{"formula": "gallium phosphide (GaP)", "case": "Mg_Ga-O_P complex, charge state 0, C_3v symmetry", "xc": "HSE06 at r²SCAN's lattice", "remark": "the cell may be too small", "Mg–O bond length at the defect (64-site supercell, single k-point) [Å]": 2.099}